DFT results

## the reaction CH3CH2OH* → CH3CH2O* + H* on Ru(0001) precovered with 5.9 Cl per nm², 1.02 nm² cell
r²SCAN+rVV10//rev-vdW-DF2 results
remark: the same calculation in rev-vdW-DF2 missed its lab check on clean surfaces' barriers; any barrier to entering the layer is left out
transition-state energy relative to the gas-phase reactant: -0.10 eV

## HCHO* → HCO* + H* on Mo(110) already carrying 6.2 × 10¹⁴ I adatoms/cm², 1.12 nm² cell
RPBE//rev-vdW-DF2 results
remark: any barrier to entering the layer is left out
transition-state energy relative to the gas-phase reactant: 0.05 eV